Simulation summary

According to DFT (r2SCAN), cubic Sc4MnRh6Si6 in Im-3m has a shear modulus of 89 GPa and a Young's modulus of 218 GPa.